When KNaCdSnS4 [I-4] is calculated with r²SCAN, the hole effective mass mh* harmonically averaged over directions is 0.951 m_0 and the highest Γ-point phonon frequency of the simulation cell is 356.3 cm-1.
When YbNi4Au [F-43m, cubic] is calculated with GGA-PBEsol, the formation energy from the elements is -0.26 eV per atom.
We ran DD-RSH-CAM on CsRbTeF6 [P3, trigonal] (-0.5% biaxial strain in the (0001) plane) and found that its calculated energy gap is 9.00 eV.
We ran RPA@r²SCAN on TlSbTe2 [R3m] and found that its formation energy from the elements is -0.21 eV per atom.